Computed values

compound; space group; case; method; remark; result; measured
Fe6 Ga1 Sn1; P-6m2; -; SevenNet-l3i5 (machine-learned potential); -; bulk modulus 130 GPa; -
Cr2F5 (chromium(II,III) fluoride); C2/c; -; PBE; doubtful: it includes the strain energy of another functional's geometry; energy of formation -2.46 eV/atom; -
NaPt2S3; R-3m; -; r2SCAN; -; calculated band gap 1.21 eV; -
Pd2Ag7Cu3Sn4; Pm; -; PET-OMat-S (machine-learned potential); -; "shear modulus (Hill average) 20.58 GPa; Young's modulus (Hill average) 57.15 GPa; Poisson's ratio (Hill average) 0.388; longitudinal speed of sound in a polycrystal 3.434 km/s; transverse speed of sound in a polycrystal 1.467 km/s; elastic Debye temperature 189.3 K"; -
PbAl2ZrO6; Imm2; -; PBEsol; -; hole mass (harmonic mean over directions) 1.208 m_e; -
S2 Se5 Sn8 Te1; Pm; -; rev-vdW-DF2; -; volume 27.3 Å³/atom; -
VSe (vanadium monoselenide); P6_3/mmc; -; PBEsol; not the ground state; energy of formation -0.51 eV/atom; -
Nb2Mo3; C2/m; +2% uniaxial strain along [100], other dimensions held; r2SCAN; -; "mean distance to the nearest neighbour 2.768 Å; shortest distance from Mo to its first shell of neighbours 2.747 Å; longest distance from Mo to its first shell of neighbours 2.839 Å"; -
ZrNBr; -; sheet, -1% biaxial strain in its plane; LDA; -; "energy relative to the unstrained cell 2.861 meV/atom; mean in-plane stress, positive in tension -1.806 N/m"; -
Ga3 In1 S2 Se2; P3m1; uniaxial [1-100] strain of -3%; r²SCAN+D4; -; "energy relative to the unstrained cell 6.432 meV/atom; uniaxial stress, positive in tension -2.819 GPa"; -
zinc-blende gallium nitride; -; -; PBEsol; -; static permittivity 10.5; static permittivity = 9.4 (zincblende, 300 K)
Fe2 Mn1 Ni3; Pmma; -; MEAM (force field); -; lowest optical phonon at the zone centre (negative if imaginary) -71.68 cm⁻¹; -
C6 Nb1 Ta2 Ti3; P3m1; +1.6% isotropic strain within the (0001) plane; PBEsol; -; strain normal to the (0001) plane -1.032 %; -
Cd3 S3 Se2 Zn2; Cm; -; PET-OMat-S (machine-learned potential); -; volume 25.0 Å³/atom; -
O3 Pb1 Rb2; Cmcm; -; PBEsol; -; "density 5.842 g/cm³; mean distance to the nearest neighbour 2.316 Å; lattice constant a 10.78 Å; lattice constant b 7.464 Å; lattice constant c 6.024 Å; mean distance from the Rb site to its 5 nearest neighbours 2.924 Å"; O3 Pb1 Rb2 (Pnma): density = 5.69 g/cm³ (directly measured, not X-ray density)
MnCoNi6; P4/mmm; -; MEAM (force field); -; bulk modulus 186 GPa; -
Sb2Te3; -; sheet, +3% biaxial strain in its plane; PBE; -; ionization energy 5.20 eV; -
Al1 O6 Ru1 Sb2; C2/m; external pressure of 6 GPa; PET-OMat-S (machine-learned potential); -; volume 11.7 Å³/atom; -
Ga3 In1 Sb4; P-43m; -; PBE; -; "lattice constant a 6.313 Å; density 5.352 g/cm³; mean distance to the nearest neighbour 2.721 Å; shortest distance from In to its first shell of neighbours 2.819 Å; longest distance from In to its first shell of neighbours 2.819 Å"; -
silicon-III; -; -; SCC-DFTB (tight binding); -; lowest optical phonon at the zone centre (negative if imaginary) 170.6 cm⁻¹; -
Al1 Ga1 N1 P1; P-6m2; -; PET-OMAD-S (machine-learned potential); -; volume 15.3 Å³/atom; -
Be1 S2 Zn1; R3m; -; MACE-MPA-0 (machine-learned potential); -; volume 17.3 Å³/atom; -
Sr2Zr2P3Cl3; Amm2; at 2 GPa; PBE; -; "longest distance from P to its first shell of neighbours 2.555 Å; change in volume -6.026 %"; -
Al3 Ga1 N2 P2; Pm; -; PBE; -; "lattice constant a 5.708 Å; lattice constant b 3.493 Å; lattice constant c 6.101 Å; density 3.284 g/cm³; mean distance to the nearest neighbour 2.047 Å; β of the conventional cell 90.50 °"; -